Within r2SCAN on HSE06 geometries, O incorporated on the As sublattice neighboring Te incorporated on the As sublattice in ZB GaAs (charge +1, spin 1/2, about C1 symmetry, nucleus: Te with 4 Ga at 2.67 to 2.74 Å, part of the defect, 4.58 Å from the atom with the most spin) (remark: this charge is never the stable one) is found to have a spin-up minus spin-down electron count in the atom's Voronoi cell of 0.009 electrons.
Within r2SCAN meta-GGA, Ti on Si's site next to interstitial H in 4H-SiC (P63mc) (on the quasi-cubic site of Si, net spin 0 μB at charge +1 and 1 μB at charge 0) (remark: one charge is never the lowest (negative U); one vibration describes it poorly; such values missed their lab check) is found to have a Huang–Rhys factor in charge state +1, starting from the geometry of charge state 0 of 13, an accepting-mode phonon energy ħΩ for charge state +1, along the +1/0 configuration coordinate of 42 meV, a Huang–Rhys factor in charge state 0, starting from the geometry of charge state +1 of 13, an accepting-mode phonon energy ħΩ for charge state 0, along the +1/0 configuration coordinate of 36 meV and an emission linewidth at 0 K for hole capture by the 0 charge state of 0.28 eV.
Within r2SCAN meta-GGA, Ni on Ce's site in ceria (CeO2) (Fm-3m) (remark: this charge state isn't settled) is found to have a Q<sub>Bader</sub>(Ni), q = +6 of 1.50 e, a Q<sub>Bader</sub>(Ni), q = +5 of 1.51 e, a Q<sub>Bader</sub>(Ni), q = +3 of 1.42 e, a Q<sub>Bader</sub>(Ni), q = +1 of 1.41 e, a Q<sub>Bader</sub>(Ni), q = -1 of 1.36 e and a Q<sub>Bader</sub>(Ni), q = -2 of 1.09 e.
a-Ga-Zn-O (Ga:Zn = 5:1) containing an O_i defect (at a site where it rests at charge 0 as a peroxide ion, with O bonded to Ga at 1.98 Å, Zn at 2.02 Å, and O bonded to Ga at 1.89 Å, Zn at 2.06 Å) was studied in r2SCAN meta-GGA (remark: a learned potential made the glass; not checked against measurements, and a related check on crystals missed; a single hole may be bound too weakly; one site in one model; includes a lasting rearrangement of the glass), where its charge-state transition level (0/-) under the CBM equals 1.15 eV and its charge-state transition level (0/-) referenced to the VBM equals 1.08 eV.
An O atom (bonded to 2 In and 1 Ga; 3.37 Å from the defect) at an O vacancy holding two H (charge 0; as two H on metals; the missing O was bonded to 2 In and 2 Ga; nearest metals Ga at 2.0 Å, Ga at 2.0 Å, In at 2.6 Å, In at 2.6 Å and Ga at 3.5 Å) in In-Ga-O in the amorphous phase (In:Ga at. ratio 2:1) was studied in LAK on r2SCAN geometries (remark: such values missed their lab check; a learned potential made the glass), where its C_Q (e²qQ/h) of ¹⁷O equals 4.53 MHz.
N incorporated on the O sublattice neighboring Na incorporated on the Mg sublattice in periclase (MgO) (charge 0, spin 1, about C2v symmetry, nucleus: Mg with 5 O at 1.99 to 2.09 Å and 1 N at 2.19 Å, 2.19 Å from the atom with the most spin) was studied in r2SCAN on HSE06 geometries, where its magnesium-25 quadrupole coupling constant eQV_zz/h equals 1.73 MHz and its spin-up minus spin-down electron count in the atom's Voronoi cell equals 0.025 electrons.
Within PBEsol ΔSCF on r2SCAN+rVV10 geometries, an N atom (in C2H6N; bonded to 2 C, and to Hf of the surface; N-C 1.45 to 1.46 Å, N-surface Hf 2.14 Å) of the adsorbed product of the step Hf(NMe2)3* → Hf(NMe2)2* + NMe2* (earlier: Hf(NMe2)4 dissociates at its bond to NMe2) on bare monoclinic HfO2(-111) (coverage 0.76 per nm²) (remark: not checked against measurements; the product may have lower forms) is found to have a shift of the nitrogen 1s binding energy from that of nitrogen bonded to 2 C and one Hf in tetrakis(dimethylamino)hafnium vapour of -0.77 eV.
The reaction Si-H* + Co(iPr-amd)2 → Si-Co(iPr-amd)* + HiPr-amd (ligand exchange on a hydrogen-ended surface; iPr-amd = N,N'-diisopropylacetamidinato) on H-covered Si(100)-(2×1) at 1 ML (one H per dimer atom) (1.18 nm² cell) was studied in r2SCAN+rVV10 (remark: crowded by its periodic images), where its transition-state interatomic distance of the H–N bond made in the reaction equals 1.57 Å, its transition-state interatomic distance of the Co–Si bond made in the reaction equals 2.71 Å, its R(Si-H) in the transition-state geometry, bond broken equals 1.73 Å, its TS bond length of the shorter of the two Co–N bonds that are cleaved equals 2.00 Å, its transition-state interatomic distance of the Co–N bond broken in the reaction, larger of two values equals 2.55 Å and its lower bound on the imaginary frequency of the transition state equals 929 cm^-1.
the reaction Ir(CH2CHCH2)2* → Ir(CH2CHCH2)(CH2CHCH)* + H* on Ir(111) was studied in rev-vdW-DF2, where its net Bader charge on the adsorbate in the activated complex equals -0.13 e.
Si(OH)<sub>3</sub>–OSi(OH)<sub>2</sub>F + H2O (aqueous Si–O cleavage, SiO<sub>2</sub> cluster model) (3 further explicit waters, in pure water, associative path) was studied in LC-ωPBE-D3(BJ)/SMD//B3LYP-D4 (remark: this method missed its lab check), where its ΔG(separated reactants → reactant complex) at 25 °C equals 1.8 kJ/mol, its activation free energy from the separated reactants to the first transition state (Si–O bond formation) at 25 °C equals 54.9 kJ/mol, its G(first intermediate, adduct) − G(separated reactants) at 25 °C equals 52.9 kJ/mol, its Gibbs free energy of the second intermediate (adduct) relative to the separated reactants at 25 °C equals 73.4 kJ/mol and its Gibbs free energy of the product complex relative to the separated reactants at 25 °C equals 18.1 kJ/mol.
Within HSE06 on r2SCAN+rVV10 geometries, (Mg, Mo) co-doped monoclinic ZrO<sub>2</sub> (P21/c) with 6.25% Mg and 6.25% Mo on the cation sites (stress-free, one quasi-random Zr28Mg2Mo2O64 cell) (remark: not checked against measurements) is found to have a calculated VBM–CBM gap (counting any defect levels) of 3.15 eV.
Within HSE06 on r2SCAN+rVV10 geometries, polar orthorhombic (Pca21) Hf0.5Zr0.5O2 with Sc on 12.5% of the cation sites and compensating vacancies on 3.12% of the O sites ((111) film at 0% biaxial strain, one quasi-random Hf14Zr14Sc4O62 cell, uniform polarization reversal with oxygen crossing the cation planes, through Pbcm) (remark: not checked against measurements) is found to have a ΔE<sub>sw</sub> (switching barrier) of 200.9 meV per formula unit.
an O vacancy with 2 N in place of 2 O beside it near the interface of amorphous SiO2 on β-Ga2O3(-201) (1.0 Å into the β-Ga2O3 from interface 1) was studied in HISS (remark: one site in one model; involves a charge at which two N have bonded as N2 or its anion; the defect moves or rebonds away from this site; includes a wider rearrangement of the stack; the same calculation in HSE06 missed its lab check), where its ε(+4/+1) above the β-Ga<sub>2</sub>O<sub>3</sub> valence band maximum equals 2.60 eV.
Within HISS, Rh incorporated on the Ge sublattice in rutile GeO<sub>2</sub> (net spin 1 μB at charge 0 and 0 μB at charge -1) (remark: such barriers missed their lab check, and real ones can be far lower) is found to have a classical barrier to electron trapping by the defect in charge state 0, from configuration-coordinate curves of 1.17 eV, a Marcus barrier for electron capture in charge state 0 of 1.21 eV, an E<sub>b</sub>,p (classical, CC diagram, q = -1 before capture) of 0.71 eV and a Marcus-theory energy barrier to hole capture, initial charge -1 of 0.66 eV.
Within rev-vdW-DF2, the band of the antisymmetric C-H stretch of CH3 bonded to Si (6 modes per cell) at the reacting site after the step SiMe3(NMe2) → SiMe3* + NMe2* on Mo(110) with a (2×1) half-layer of O in threefold hollows (1.1 nm² cell) (remark: not checked against measurements; the product may have lower forms) is found to have an I<sub>IR</sub> per cell (E ⊥ surface) of 14 km/mol.
An O atom (bonded to 1 N at 1.49 Å, 1 Ga at 1.91 Å and 1 Zn at 2.19 Å; bonded to the added N; 6.0 Å into the amorphous InGa3Zn2O8 from the other interface) at an O vacancy with added N (charge +1; 6.7 Å into the amorphous InGa3Zn2O8 from the interface) in a stack of a-HfO<sub>2</sub>/a-InGa<sub>3</sub>Zn<sub>2</sub>O<sub>8</sub> stack was studied in HSE06 ΔSCF (remark: atoms' shifts narrowly missed their lab check; one small model of the interface; includes a wider rearrangement of the stack), where its O 1s core-level shift relative to the same atom in the defect-free structure equals 2.11 eV.
Within one-shot HSE06 on r2SCAN+rVV10 orbitals and geometries, an unsupported (0001) slab of corundum-type α-Al<sub>2</sub>O<sub>3</sub> (space group R-3c) containing 7 cation layers (indexed on a 4.8 × 4.8 × 13.0 Å cell, 2×2 cell, bare, doped with 2 N for O and 1 O vacancy per 78 Å² cell, dopants in the second cation layer) (remark: not checked against measurements; includes a move of the O vacancy to the surface) is found to have an energy of solution of nitrogen from NH<sub>3</sub>, releasing H<sub>2</sub>O of 3.510 eV per N.
solid Hg(SiMe3)2 (molecular crystal, space group Ccce, 4 formula units per primitive cell) was studied in r2SCAN+rVV10//rev-vdW-DF2 (remark: the same calculation in rev-vdW-DF2 missed its lab check on differences between like compounds), where its static sublimation energy without vibrational contributions equals 97.8 kJ/mol and its enthalpy of sublimation at 298 K equals 93.4 kJ/mol.
H_i in the interfacial region of GeO<sub>2</sub> on Ge(111) (1.5 Å into the amorphous GeO2 from interface 1, bonded to 1 O at charge +1, bonded to 1 O at charge -1, Fermi level at the VBM of Ge, against H2 molecules) was studied in HSE06 hybrid DFT (remark: one site in one model; not checked against measurements), where its formation energy of the +1 charge state equals -0.25 eV.
Within r2SCAN+rVV10//rev-vdW-DF2, SiH<sub>3</sub>N(CH<sub>3</sub>)<sub>2</sub> on Si-terminated MnP-type RhSi(011) (cell axes b < a < c) pre-covered with 12.6 Si/nm² (1.58 nm² cell) (remark: the same calculation in rev-vdW-DF2 missed its lab check on clean surfaces; the search may have missed a lower arrangement of the layer) is found to have a chemisorption or physisorption energy (negative if bound) of -0.99 eV.
Within HSE06-D3(BJ)//r2SCAN+rVV10, the etch reaction LaCl3(s) + 2 HCOOH(g) → LaCl(HCOO)2(g) + 2 HCl(g) of bulk solid phase of LaCl<sub>3</sub> (P63/m) (remark: only r2SCAN+rVV10 has a lab check's verdict) is found to have a ΔE<sub>rxn</sub> per atom removed (overall reaction) of 3.39 eV.
Mg incorporated on the Ga sublattice neighboring Mn incorporated on the Ga sublattice in α-GaN (charge 0, spin 3/2, about Cs symmetry, nucleus: Ga with 4 N at 1.93 to 2.01 Å, 3.18 Å from the atom with the most spin) was studied in r2SCAN on HSE06 geometries, where its C<sub>Q</sub>(⁶⁹Ga) equals 18.1 MHz and its spin-up minus spin-down electron count in the atom's Voronoi cell equals 0.006 electrons.
In at an Cu site in a-Cu<sub>50</sub>Ta<sub>50</sub> (mean over sites) was studied in r2SCAN meta-GGA (remark: a learned potential made the glass), where its electrons lost by In according to Bader charge analysis equals -0.17 e, its In Bader volume equals 17.6 Å^3, its local moment on the In atom equals 0 μB and its distance between In and the closest atom equals 2.52 Å.
The reaction H2(g) + Cl* → H* + HCl(g) (exchange with a surface group; the molecule's H atom bonds to the surface group's Cl atom, and the rest of the molecule stays on the surface) at a surface Al atom on otherwise bare AlAs(110) (a neighbouring As bears H, 1.36 nm² cell) was studied in rev-vdW-DF2//r2SCAN+rVV10 (remark: not checked against measurements; the products lie above the transition state; the saddle covers only part of the step), where its activation energy from the adsorbed state equals 0.74 eV, its energy of the transition state above the separated reactants equals 0.64 eV and its overall energy barrier including desorption (largest rise from any state to a later one) equals 1.62 eV.